A gain peak (mostly the antisymmetric C-H stretch of CH3 bonded to C) in the infrared difference spectrum (after less before, reacting groups only, field normal to the surface, 20 cm-1 line width) of the step N-H* + Hf(NEtMe)4 → N-Hf(NEtMe)3* + HNEtMe on β-Si3N4(0001) (NH2: 6.0 nm⁻², NH: 6.0 nm⁻²) (lateral cell size 1.5 nm²) was studied in r2SCAN+rVV10 (remark: not checked against measurements; the product may have lower forms), where its IR intensity gain per cell, expressed as a single line of equal peak height equals 29 km/mol.
Within r2SCAN+rVV10, a gain peak (mostly the symmetric C-H stretch of CH3 bonded to Si) in the infrared difference spectrum (after less before, reacting groups only, field normal to the surface, 20 cm-1 line width) of the step O-H* + SiMe3(OEt) → O-SiMe3* + EtOH on amorphous SiO2 with 4.1 OH per nm² (1.5 nm² cell) (remark: not checked against measurements; one small patch, and a learned potential made the glass; the product may have lower forms) is found to have an IR intensity gain per cell, expressed as a single line of equal peak height of 2.8 km/mol.
Within r2SCAN+rVV10, a gain peak (mostly the symmetric C-H stretch of CH3 bonded to Si) in the infrared difference spectrum (after less before, reacting groups only, field normal to the surface, 20 cm-1 line width) of the step SiMe3(NMe2) → SiMe3* + NMe2* on pristine α-Al2O3(0001) (lateral cell size 1.4 nm²) (remark: not checked against measurements; the product may have lower forms) is found to have an IR intensity gain per cell, expressed as a single line of equal peak height of 13 km/mol.
A gain peak (mostly the Si-H stretch of SiH2 bonded to Cl and Si; the higher in wavenumber of 2 such) in the infrared difference spectrum (after less before, reacting groups only, field normal to the surface, 20 cm-1 line width) of the step SiH3Cl(g) → SiH2Cl* + H* (at the two atoms of one dimer (bare Si and bare Si)) on adsorbate-free Si(001)-(2x1) (lateral cell size 2.4 nm²) was studied in r2SCAN+rVV10 (remark: not checked against measurements; this method's intensities are noisy on Si and Ge, and weak ones by twofold or more; the product may have lower forms), where its IR intensity gain per cell, expressed as a single line of equal peak height equals 31 km/mol.
A gain peak (mostly the symmetric N-H stretch of hydrogen-bonded NH2 bonded to Al) in the infrared difference spectrum (after less before, reacting groups only, field normal to the surface, 20 cm-1 line width) of the step N-H* + Hf(NMe2)4 → N-Hf(NMe2)3* + HNMe2 on AlN(10-10) with all Al on-top sites singly occupied by NH2 and all N on-top sites by H (lateral cell size 0.9 nm²) was studied in r2SCAN+rVV10 (remark: not checked against measurements; noisy force constants; the product may have lower forms), where its IR intensity gain per cell, expressed as a single line of equal peak height equals 2.5 km/mol.
A gain peak (mostly the symmetric Si-H stretch of SiH3 bonded to Ge) in the infrared difference spectrum (after less before, reacting groups only, field normal to the surface, 20 cm-1 line width) of the step SiH4(g) → SiH3* + H* (at two bonded surface atoms (bare Ge and bare Ge)) on Ge(110) covered with hydrogen except at the reacting site (lateral cell size 1.4 nm²) was studied in r2SCAN+rVV10 (remark: not checked against measurements; this method's intensities are noisy on Si and Ge, and weak ones by twofold or more; the product may have lower forms), where its IR intensity gain per cell, expressed as a single line of equal peak height equals 30 km/mol.